Simulation summary

Formula  Space group  System  measured  Method  Remark  E_f [eV atom⁻¹]
PtBi2  P-3m1  -  -  DFT (r2SCAN)  -  -0.2
PbBi2Te4  -  two-dimensional crystal  -  DFT-PBEsol  -  -0.2
Cd5SeTe4  I-4, tetragonal  -  -  DFT-PBE  -  -0.5
CaZn2Si2  P4/nmm  -  -  PET-OMAD-S (machine-learned potential)  -  -0.3
GaInN2  Cm  -  -  PET-MAD-S 1.6 (machine-learned potential)  -  -0.3
NiCdZnO3  Imm2, orthorhombic  -  -  DFT-PBE  -  -1.0
Ni3GeSi2  Pmm2  -  -  MACE-MPA-0 (machine-learned potential)  -  -0.4
Au2Al  P63/mmc, hexagonal  -  Au2Al (γ): formation enthalpy = -104.7 kJ/mol, or -0.3617 eV/atom  DFT (LDA)  doubtful: it includes the strain energy of another functional's geometry  -0.3
GeZnO2  R-3m, rhombohedral  -  -  revPBE  doubtful: it includes the strain energy of another functional's geometry  -0.8
wurtzite indium phosphide  -  -  InP (F-43m): formation enthalpy = -88.7 kJ/mol (298 K)  DFT (LDA)  -  -0.2
Pb6SSe5  Cm, monoclinic  -  -  PET-OMAD-S (machine-learned potential)  -  -0.4
copper gallium sulfide  Amm2, orthorhombic  -  -  DFT (r2SCAN)  -  -0.6